According to r2SCAN, NaMnAs (P4/nmm) has a hole effective mass in the ab plane of 0.47 m_0 and a hole eff. mass (c direction) of 11 m_0.
At the r2SCAN+U level, NiPdTeO6 (#102) shows a hole effective mass in the ab plane of 8.1 m_0 and a hole eff. mass (c direction) of 17 m_0.
At the r2SCAN+rVV10 level, HfS2 (#166) shows a hole effective mass in the ab plane of 1.9 m_0 and a hole eff. mass (c direction) of 0.41 m_0.
According to r2SCAN, Gd3AcV4O16 (#21) has a mh* along b of 3.0 m_0, a hole eff. mass (c direction) of 3.5 m_0 and a hole eff. mass (a direction) of 6.3 m_0.
According to r2SCAN+rVV10, K2HfSe3 (#12) has a hole band mass in a direction inclined at 2° to [100] of 0.43 m_0, a mh* along b of 1.2 m_0 and a hole effective mass at 2° from the normal to the ab plane of 6.7 m_0.
At the r2SCAN+U+rVV10 level, VBr2 (#166) shows a hole effective mass in the ab plane of 4.6 m_0 and a hole eff. mass (c direction) of 6.1 m_0.
According to r2SCAN, LuBiO4 (#15) has a hole effective mass at 10 degrees from the crystallographic c direction of 2.4 m_0, a hole effective mass at 10 degrees from the direction perpendicular to the bc plane of 3.2 m_0 and a mh* along b of 9.8 m_0.
According to r2SCAN+rVV10, Cs3KS4 (#71) has a mh* along b of 2.2 m_0, a hole eff. mass (c direction) of 3.1 m_0 and a hole eff. mass (a direction) of 3.9 m_0.
According to r2SCAN, BaTcH9 (#194) has a hole effective mass in the ab plane of 1.3 m_0 and a hole eff. mass (c direction) of 0.88 m_0.
According to r2SCAN, Ba2La2MgTi3O12 (#147) has a hole effective mass in the ab plane of 3.8 m_0 and a hole eff. mass (c direction) of 7.5 m_0.
At the r2SCAN level, Li5NpN4 (Immm) shows a hole eff. mass (a direction) of 0.60 m_0, a hole eff. mass (c direction) of 0.89 m_0 and a mh* along b of 3.5 m_0.
At the r2SCAN+rVV10 level, C15H13Cl2NO2 (P-1) shows a hole mass along an axis tilted 12° from [110] of 20 m_0.
At the r2SCAN level, Cs3Cu5O4 (#14) shows a hole eff. mass (a direction) of 4.3 m_0 and a mh* along b of 4.8 m_0.
At the r2SCAN+rVV10 level, KIrCl4 (#15) shows a hole mass along an axis tilted 16° from [10−1] of 12 m_0, a hole mass along an axis tilted 9° from [101] of 17 m_0 and a mh* along b of 18 m_0.
According to r2SCAN, Mg2Al3VS8 (R-3m) has a hole effective mass in the ab plane of 8.0 m_0 and a hole eff. mass (c direction) of 14 m_0.
At the r2SCAN level, Ga2Al2As2O9 (#55) shows a mh* along b of 2.5 m_0, a hole eff. mass (a direction) of 6.1 m_0 and a hole eff. mass (c direction) of 13 m_0.